First-principles data

Formula & Case & Method & Remark & Nuclear quadrupole coupling constant C_Q of ¹⁷O [MHz] \\
\hline
underdense amorphous InGaZnO4 of density 5.53 g/cm³ & O atom (bonded to 1 In, 1 Ga and 1 Zn; 2.55 Å from the defect) at an O vacancy (charge +2; the missing O was bonded to 2 Ga and 1 Zn; nearest metals Ga at 1.8 Å, Zn at 2.0 Å, Ga at 2.1 Å, Ga at 3.3 Å and Ga at 3.7 Å) & LAK on r²SCAN geometries & such values missed their lab check; a learned potential made the glass & 4.34 \\